According to PET-OMAD-S (machine-learned potential), ordered InAs<sub>0.8</sub>Sb<sub>0.2</sub> in Imm2, no. 44 has a mean atomic volume of 29 Å³ per atom.